Calculated properties

Crystal  Case  Method  Remark  Result
bicrystal of bcc Mo with interstitial C at the asymmetric Σ33 33.6° boundary (-2 -13 5)∥(-3 -3 2)  site ranked 32 of 76 from the most stable by a learned potential, 0.72 solute atoms per nm²  PBEsol + Landauer transport  the same calculation in r2SCAN missed its lab check on pure metals' clean boundaries  ΔRA relative to the clean boundary 0.034 fΩ m²; resistance–area product (RA) 0.847 fΩ m²; mean electron reflectance with the (-2 -13 5) grain as the incident side 51.9 %; mean electron reflectance with the (-3 -3 2) grain as the incident side 51.1 %; Landauer conductance per unit area 0.6084 ×10¹⁵ S/m²
N at the Σ3 (112)[1-10] symmetric tilt grain boundary in fcc Rh  interstitial, 2.83 solute atoms per nm²  PBEsol + Landauer transport  the same calculation in r2SCAN missed its lab check on pure metals' clean boundaries; the solute changed the boundary's structure; the functionals differ widely on the added resistance; may not be converged  ΔRA relative to the clean boundary 0.013 fΩ m²; resistance–area product (RA) 0.399 fΩ m²; mean probability of electron backscattering at the interface 47.8 %; Landauer conductance per unit area 1.199 ×10¹⁵ S/m²
W at the Σ5 [001] symmetric tilt grain boundary with (310) boundary plane in fcc Cu  substituting for Cu, 4.95 solute atoms per nm²  PBEsol + Landauer transport  the same calculation in r2SCAN missed its lab check on pure metals' clean boundaries; may not be converged  ΔRA relative to the clean boundary 0.804 fΩ m²; resistance–area product (RA) 0.955 fΩ m²; mean probability of electron backscattering at the interface 52.3 %; Landauer conductance per unit area 0.5476 ×10¹⁵ S/m²
S-on-Ru substitutional defect at a CsCl-type RuAl Σ5 (210)[001] symmetric tilt CSL boundary  2.51 solute atoms per nm²  PBEsol + Landauer transport  the same calculation in r2SCAN missed its lab check on pure metals' clean boundaries; may not be converged  ΔRA relative to the clean boundary 0.14 fΩ m²; resistance–area product (RA) 1.84 fΩ m²; mean probability of electron backscattering at the interface 71.1 %; Landauer conductance per unit area 0.3870 ×10¹⁵ S/m²
Ti substituting for Mo at the (112)[1-10] symmetric tilt grain boundary in C11b MoSi2  4.89 solute atoms per nm²  r2SCAN + Landauer transport  this method missed its lab check on pure metals' clean boundaries; may not be converged; sensitive to the cell, as the crystal has few channels  ΔRA relative to the clean boundary 15.5 fΩ m²; resistance–area product (RA) 30.3 fΩ m²; mean probability of electron backscattering at the interface 79.8 %; Landauer conductance per unit area 0.02632 ×10¹⁵ S/m²
carbon at an asymmetric Σ75 (3 -4 0)/(2 -11 10) grain boundary with a misorientation of 52.2° in CsCl-type NiAl  lowest arrangement found, 1.63 solute atoms per nm²  r2SCAN + Landauer transport  this method missed its lab check on pure metals' clean boundaries; the solute changed the boundary's structure; may not be converged  ΔRA relative to the clean boundary 0.049 fΩ m²; resistance–area product (RA) 0.771 fΩ m²; mean electron reflectance with the (3 -4 0) grain as the incident side 44.0 %; mean electron reflectance with the (2 -11 10) grain as the incident side 44.5 %; Landauer conductance per unit area 0.5741 ×10¹⁵ S/m²
hcp Ru asymmetric 64° GB (8 -9 1 12)/(3 2 -5 -18) with interstitial C  site ranked 78 of 106 from the most stable by a learned potential, 0.8 solute atoms per nm²  r2SCAN + Landauer transport  this method missed its lab check on pure metals' clean boundaries; it moved off that site as it relaxed  ΔRA relative to the clean boundary 0.056 fΩ m²; resistance–area product (RA) 0.748 fΩ m²; mean electron reflectance with the (8 -9 1 12) grain as the incident side 55.5 %; mean electron reflectance with the (3 2 -5 -18) grain as the incident side 57.3 %; Landauer conductance per unit area 0.7533 ×10¹⁵ S/m²
chlorine-containing Σ = 3 (111)[1-10] symmetrical tilt (coherent twin) boundary in face-centred cubic Ir  substituting for Ir, 5.21 solute atoms per nm²  r2SCAN + Landauer transport  this method missed its lab check on pure metals' clean boundaries; the solute changed the boundary's structure; may not be converged  ΔRA relative to the clean boundary 0.753 fΩ m²; resistance–area product (RA) 0.851 fΩ m²; mean probability of electron backscattering at the interface 61.7 %; Landauer conductance per unit area 0.7249 ×10¹⁵ S/m²
Ti substituting for Si at the asymmetric 82° grain boundary (-1 3 -2)/(-1 0 1) in C54 TiSi2  lowest arrangement found, 4.97 antisite atoms per nm², with a the shortest axis and c the longest  r2SCAN + Landauer transport  this method missed its lab check on pure metals' clean boundaries; includes any change in the boundary's own structure; a lower structure may exist; without spin, though a magnetic state lies lower  ΔRA relative to the clean boundary 0.28 fΩ m²
Ta on the Sc site at the Σ5 (210)[001] symmetric tilt grain boundary of L1_2 Al3Sc  0.89 solute atoms per nm²  LAK + Landauer transport  the same calculation in r2SCAN missed its lab check on pure metals' clean boundaries; may not be converged  ΔRA relative to the clean boundary 0.010 fΩ m²; resistance–area product (RA) 1.57 fΩ m²; mean probability of electron backscattering at the interface 47.5 %; Landauer conductance per unit area 0.3018 ×10¹⁵ S/m²
F at the asymmetric 61.9° grain boundary (1 -5 5)/(-7 -1 1) (Σ17) in fluorite CoSi2  lowest arrangement found, 3.96 solute atoms per nm²  LAK + Landauer transport  the same calculation in r2SCAN missed its lab check on pure metals' clean boundaries; the solute changed the boundary's structure; a lower structure may exist; may not be converged  ΔRA relative to the clean boundary 0.54 fΩ m²; resistance–area product (RA) 3.63 fΩ m²; mean electron reflectance with the (1 -5 5) grain as the incident side 74.3 %; mean electron reflectance with the (-7 -1 1) grain as the incident side 74.0 %; Landauer conductance per unit area 0.2042 ×10¹⁵ S/m²